DFT results

According to revTPSS, SnHfO3 (space group R3m) has an electron band mass of 0.38 m0.
At the PBEsol level, rhombohedral Mg7 S2 Se3 Te2 (space group R3m) shows an electron band mass of 0.21 m0.
At the PBEsol level, rhombohedral Ba1 O3 Sb1 (space group R-3) shows an electron band mass of 0.29 m0.
At the LAK level, HfTi2FeOs2Al6 (space group Imm2) (remark: doubtful) shows an electron band mass of 0.38 m0.
According to HSE06+D3(BJ), monoclinic Ga1 In3 Sb4 Se4 (space group Cm) has an electron band mass of 0.36 m0.
According to SOGGA, monoclinic Fr2 I5 Li3 (space group C2/m) has an electron band mass of 0.29 m0.
According to r2SCAN, trigonal Ir1 Na1 Te2 (space group P-3m1) has an electron band mass of 0.26 m0.
According to HLE17, rhombohedral Al1 Ga2 In2 P5 (space group R3m) has an electron band mass of 0.12 m0.
At the SCAN+rVV10 level, rhombohedral In2 O6 Sn1 Zn1 (space group R-3) shows an electron band mass of 0.21 m0.
At the revTPSS level, orthorhombic Ca1 Mg1 S2 (space group Cmcm) shows an electron band mass of 0.57 m0.
According to vdW-DF2, monoclinic Al1 P3 Si1 Sr1 (space group P21) (remark: doubtful) has an electron band mass of 0.67 m0.
At the r2SCAN+D3(BJ) level, monoclinic Cd4 Hg2 S1 Se2 Te3 (space group C2) shows an electron band mass of 0.06 m0.